Task: estimate the HISS result for SrRhGa [P4/nmm] ((001) in-plane biaxial strain of -0.75%).
Answer: lowest zone-center optical phonon frequency (negative if imaginary) 93.64 cm-1

Task: estimate the r2SCAN result for Mg2In2O5 [R3m] (uniaxial ε_[0001] = +3%, ε⊥ = 0).
Answer: lowest zone-center optical phonon frequency (negative if imaginary) 65.01 cm-1, mean high-frequency relative permittivity 3.688, polarization-averaged long-wavelength refractive index 1.920 and extraordinary minus ordinary refractive index -0.053

Q: What does PET-OMat-S (machine-learned potential) give for TiIrAs [P-62m]?
A: The lowest zone-center optical phonon frequency (negative if imaginary) is 47.45 cm-1.

Task: estimate the CHGNet 0.3.0 (machine-learned potential) result for Na2Fe2OTe2 [I4/mmm] (lattice fixed to that of Na2Fe2OSe2).
Answer: lowest zone-center optical phonon frequency (negative if imaginary) -138.7 cm-1